First-principles data

tetragonal TbTc2Si2(001) surface (I4/mmm) was studied in DFT-r2SCAN, where its surface energy equals 1.7 J/m². Within r2SCAN+rVV10, orthorhombic BaThBi4(131) surface (Cmcm) is found to have a surface energy of 0.6 J/m². Within DFT-PBE, orthorhombic La8In2N5(010) surface (Cmmm) is found to have a surface energy of 0.4 J/m². orthorhombic RhPtGe(001) surface (Pnma) was studied in DFT-r2SCAN, where its surface energy equals 1.8 J/m². orthorhombic LaRh(010) surface (Cmcm) was studied in DFT-r2SCAN, where its surface energy equals 0.7 J/m². orthorhombic BaNi2GeSi(100) surface (Amm2) (without spin polarization) was studied in r2SCAN+rVV10, where its surface energy equals 1.0 J/m². monoclinic Fe5S12(100) surface (C2/m) (without spin polarization) was studied in r2SCAN+rVV10, where its surface energy equals 0.7 J/m². Within r2SCAN+rVV10, rhombohedral ordered Cd0.6Zn0.4Cl2(01-18) surface (R-3m) is found to have a surface energy of 0.2 J/m². The (011) surface of TiAsTe (Immm) was studied in r2SCAN+rVV10, where its surface energy equals 0.6 J/m². Within r2SCAN+rVV10, rhombohedral Y3Rh2(10-11) surface (R-3) is found to have a surface energy of 1.2 J/m². Within DFT-r2SCAN, cubic CeRu3C(221) surface (Pm-3m) is found to have a surface energy of 2.3 J/m². EuGe2-type SrGe2(01-11) surface was studied in DFT-PBE, where its surface energy equals 0.5 J/m². Within DFT-r2SCAN, tetragonal LaNi2B2(103) surface (I4/mmm) (without spin polarization) is found to have a surface energy of 1.5 J/m². The (001) surface of CeCuAs2 (P4/nmm) was studied in r2SCAN+rVV10, where its surface energy equals 1.4 J/m². The (103) surface of SrPtGe3 (I4mm) was studied in r2SCAN+rVV10, where its surface energy equals 1.1 J/m². Within r2SCAN+rVV10, tetragonal ordered PdPtSe0.5S1.5(203) surface (P-4m2) is found to have a surface energy of 1.1 J/m².